## Tl2CeNpO6 (space group Fm-3m, No. 225)
r²SCAN results
magnitude of the spin contribution to the neptunium magnetic moment in the presence of SOC: 0.95 μB

## Cr2Pt9Ge (space group P4/mmm, No. 123)
r²SCAN results
magnitude of the spin contribution to the chromium magnetic moment in the presence of SOC: 3.14 μB
net μ_spin (SOC): 6.35 μB per formula unit

## ScRuSbO6 (space group P42nm, No. 102)
r²SCAN results
magnitude of the spin contribution to the ruthenium magnetic moment in the presence of SOC: 1.15 μB

## CsAgPb2F8 (space group P2/m, No. 10)
r²SCAN results
magnitude of the spin contribution to the silver magnetic moment in the presence of SOC: 0.42 μB